Calculated properties

Calculations on AgBiTe2 in R-3m (started as P-3m1) with PET-OMAD-S (machine-learned potential) yield an energy relative to the R-3m structure of 0.00 meV/atom. With RPA@r2SCAN, we obtain for CoCl2 in P-3m1 an energy relative to the R-3m structure of 2.39 meV/atom. With DFT (LDA), we obtain for sodium bismuth disulfide (NaBiS2) in R-3m, rhombohedral (relaxed from P-3m1) an energy relative to the R-3m structure of 0.33 meV/atom. With rev-vdW-DF2, we obtain for CsVCl6 in C2/m (remark: doubtful: it includes the strain energy of another functional's geometry) an energy relative to the R-3m structure of 12.92 meV/atom. Calculations on Au2Ag3 in P2/m, monoclinic with DFT (LDA) yield an energy relative to the R-3m structure of -5.34 meV/atom. With PET-OMat-S (machine-learned potential), we obtain for selenium disulphide (SeS2) in Pa-3, cubic (remark: doubtful: it includes the strain energy of another functional's geometry) an energy relative to the R-3m structure of 230.1 meV/atom. With PBEsol+SOC, we obtain for Fe3Ni in Cmmm, orthorhombic (remark: doubtful: it includes the strain energy of another functional's geometry) an energy relative to the R-3m structure of -4.60 meV/atom. With DFT-r2SCAN, we obtain for HfSTe in P2/m, monoclinic (remark: doubtful: it includes the strain energy of another functional's geometry) an energy relative to the R-3m structure of -1.25 meV/atom.